Within ωB97M-V//r2SCAN+rVV10, the reaction O-SiH2(NEt2)* → O-SiH3* + EtN=CHMe (β-hydride elimination; following O-H* + SiH2(NEt2)2 → O-SiH2(NEt2)* + HNEt2; the grafted Si is bonded to one O of the surface) on α-cristobalite SiO2(101) with 4.9 single Si-OH groups per nm² (1.63 nm² cell) (remark: not checked against measurements) is found to have an E_rxn to fully separated products of 2.13 eV, a reaction energy to the separated products at the best site found of 2.07 eV, a reaction energy, final state = products on the surface before desorption of 1.40 eV and an E_des (product) of 0.72 eV.

the unimolecular decomposition of InH2(AsH3)(g) to InH(AsH3)(g) and H(g) was studied in ωB97M-V//ωB97X-D3(BJ) (remark: not checked against measurements), where its BDE at 0 K equals 1.55 eV.

the sublimation 1/2 Zn2(S2CNEt2)4(s) → ZnC10H20N2S4(g) (molecular crystal, space group P21/c, 2 formula units per primitive cell) was studied in PBE0-D4//rev-vdW-DF2 (remark: the same calculation in rev-vdW-DF2 missed its lab check on differences between like compounds), where its sublimation energy at 0 K without ZPE equals 147.4 kJ/mol and its ΔH_subl at T = 298 K equals 143.7 kJ/mol.

Within DFT (r2SCAN), an O atom (bonded to 1 In, 1 Ga and 1 Zn; 3.91 Å from the defect) (the higher in shift of 2 such) at an O vacancy (charge +2; the missing O was bonded to 2 In and 1 Zn; nearest metals In at 2.2 Å, Zn at 2.5 Å, Ga at 2.9 Å, In at 3.4 Å and Zn at 3.5 Å) in melt-quenched amorphous InGaZnO4 (quench rate 3 K/ps) (remark: not checked against measurements; a learned potential made the glass; without the cell's charged background, about 0.2 eV higher per unit of positive charge; with the core hole its sign may differ) is found to have an initial-state O 1s binding energy relative to the average for oxygen in the defect-free film of -0.17 eV and an O 1s binding energy shift without final-state effects, relative to the same atom in the absence of the defect of -0.07 eV.

Within r2SCAN+rVV10, Co-doped, O-deficient tetragonal Hf0.5Zr0.5O2 (P42/nmc) with Co on 6.25% of cation sites and compensating vacancies on 3.12% of O sites (stress-free, one quasi-random Hf15Zr15Co2O62 cell) is found to have an effective coordination of Co atoms of 5.0, a mean interatomic distance from Co to its bonded neighbors of 2.068 Å, an effective coordination of Hf atoms of 6.5, a mean interatomic distance from Hf to its bonded neighbors of 2.129 Å, an effective coordination of Zr atoms of 6.9 and a mean interatomic distance from Zr to its bonded neighbors of 2.157 Å.

Within PBEsol (partly with r2SCAN force constants) + T-matrix and Boltzmann transport, Sb on C's site in C (Fd-3m) (neutral, 1 unpaired electron, 1e20 defects/cm³) (remark: the same calculation in r2SCAN missed its lab check; leaves out scattering by the defect's spin or reorientation; rough, as its electronic state depends on the k-points; the force constants are rough; sensitive to a small gap between the defect's levels) is found to have a decrease in the lattice contribution to the thermal conductivity at 300 K of 81 % and an added lattice thermal resistivity Δ(1/κL) at 300 K of 1.8 m K/kW.

the gas-phase dissociative ionization e⁻ + B(NMe2)2 → B(NMe2)⁺ + NMe2 + 2 e⁻ was studied in B2GP-PLYP-D3(BJ)//ωB97X-D3(BJ) (remark: not checked against measurements), where its thermochemical threshold Eth(0 K) equals 11.54 eV.

A Ga atom (bonded to 4 O; to 5 O without the defect; 3.69 Å from the defect) at interstitial H (charge -1; as a hydroxyl; nearest metals Ga at 2.3 Å, In at 2.5 Å, In at 2.7 Å, In at 2.9 Å and Zn at 3.2 Å) in amorphous mixed oxide of indium, gallium and zinc in the atomic proportions 2:2:1 was studied in HSE06 on r2SCAN geometries (remark: such values missed their lab check; a learned potential made the glass; metals trap two of the electrons, and in HSE06 such forms are almost never as stable as charge +1), where its ⁷¹Ga NMR quadrupolar coupling parameter C_Q equals -18.1 MHz.

Within ωB97M-V//ωB97X-D3(BJ), the gas-phase dissociative ionization e⁻ + Se(iPr) → Se + iPr⁺ + 2 e⁻ (remark: not checked against measurements) is found to have a thermochemical threshold Eth(0 K) of 9.77 eV.

Within r2SCAN+rVV10, adsorbed HBr on the hydroxylated (001) surface of monoclinic HfO2, with 7.6 bridging OH groups per nm² (coverage 0.95 per nm², reacted: split into Br (on Hf) and H (on O), 1 Br-H bond opened) (remark: not checked against measurements; other products may be lower) is found to have an E_ads for reactive adsorption from the gas phase (negative if exothermic) of -1.71 eV.

Within hybrid DFT (HSE06), the Ge_{Al} defect in Al7BN8 (No. 8) (an ordered alloy, on the 4b site with 4 N neighbours at a mean 1.88 Å) (remark: a charge may not be stable; the carriers may be the host's own; this method missed its lab check) is found to have a lowest stable defect charge state of -2 e.

Within DFT-PBEsol, a superlattice of alternating (100) layers of anatase TiO2 and ZrO2 (2 and 1 cation planes in turn, stress-free, space group C2/m, the ideal anatase cell's axes) (remark: the same calculation in r2SCAN+rVV10 missed its lab check) is found to have a polar soft-mode frequency ωSM along a of 159 cm^-1, a b-axis soft-mode frequency of 60 cm^-1, a soft-mode frequency ωs in the c direction of 282 cm^-1, a relative weight of the soft mode in the phonon part of the permittivity (E ∥ a) of 0.23, a b-axis soft-mode contribution normalized to the b-axis ionic dielectric constant of 0.24 and a proportion of the ionic dielectric response along c arising from the soft phonon of 0.69.